DFT results

Formula  System  Functional  Remark  Result
bare amorphous HfO2  etch step *OH + *OH → *O + H2O(g) (H2O forming from OH and a neighbouring OH; once the site has reacted with 2 HF), 1.19 nm² cell  r2SCAN+rVV10  not checked against measurements; a better way to the gas may need less; one patch of a glass that a learned potential made; the initial surface may have a lower form  effective barrier including desorption, defined as the largest rise from any state to a later state 2.17 eV
migration of atomic carbon into the Ir(211) stepped surface  1.4 C nm⁻², initial state: lowest-energy site ≤ 2.15 Å deep, final state: lowest-energy site 2.15–4.3 Å deep  r2SCAN+rVV10 on rescaled rev-vdW-DF2 geometries  -  overall activation barrier Ea (not ZPE-corrected) 2.74 eV
geminal-silanol-terminated α-quartz SiO2(0001) (9.7 OH nm⁻²)  etch step (*O)SiF3 + COF2(g) → *OCOF + SiF4(g) (COF2 breaking the last Si-O back bond; once the site has reacted with 1 HF), computational cell spanning 1.44 nm² in the surface plane  HSE06-D3(BJ)//r2SCAN+rVV10 with a ωB97M-V cluster correction  r2SCAN+rVV10 missed its lab check on barriers; includes a rearrangement after desorption  overall reaction barrier, taken as the greatest climb from any state to a later one on the energy profile including desorption 2.97 eV
Si0.5Ge0.5(100)-(2×1) surface, each dimer atom capped by one Cl  etch step (*Si)SiCl3 → *SiCl + SiCl2(g) (SiCl2 leaving; once the site has reacted with 2 Cl2), simulation cell with a 1.22 nm² cross-section parallel to the surface  ωB97M-V//r2SCAN+rVV10  r2SCAN+rVV10 missed its lab check on barriers; a better way to the gas may need less; includes the strain of a crowded layer; one random arrangement of the alloy  effective barrier including desorption, defined as the largest rise from any state to a later state 0.90 eV
H penetration into Cu(111)  most weakly bound H adatom at a coverage of 9.9 atoms/nm² (5 per cell), the rest remaining adsorbed, from its most stable surface site to its most stable subsurface site within 2.15 Å of the surface  rev-vdW-DF2  not checked against measurements; the saddle leads to a state with another adatom moved  overall activation barrier Ea (not ZPE-corrected) 0.79 eV; ZPE correction to the activation energy 0.02 eV; ν0(300 °C) 8.7e+12 s⁻¹
diffusion of O toward the bulk at the Al-terminated θ-CuAl2(001) surface  most weakly bound O adatom at a coverage of 9.6 atoms/nm² (7 per cell), the rest remaining adsorbed, from its most stable surface site to its most stable subsurface site within 2.15 Å of the surface  rev-vdW-DF2  not checked against measurements; the layer reconstructs the surface, and other reconstructions may be lower; a whole plane shifted sideways, so it may depend on the slab's size  overall activation barrier Ea (not ZPE-corrected) 0.81 eV; ZPE correction to the activation energy -0.03 eV; ν0(300 °C) 7.2e+12 s⁻¹
W(110) with a terrace Cl coverage of 0.9 nm⁻²  etch step *WCl + *Cl → WCl2(g) (the W is an adatom, and takes Cl from the terrace), simulation cell with a 1.13 nm² cross-section parallel to the surface  RPBE//r2SCAN+rVV10  not checked against measurements; a higher saddle may lie on the way; the open-shell product is less sure  effective barrier including desorption, defined as the largest rise from any state to a later state 5.62 eV
Ge(110):H (1 H per top Ge)  etch step (*Ge)(*GeH)2GeH + HBr(g) → (*Ge)(*GeH)2GeBr + H2(g) (HBr replacing H), computational cell spanning 1.36 nm² in the surface plane  RPBE//r2SCAN+rVV10  r2SCAN+rVV10 missed its lab check on barriers; includes a rearrangement after desorption  overall reaction barrier, taken as the greatest climb from any state to a later one on the energy profile including desorption 1.19 eV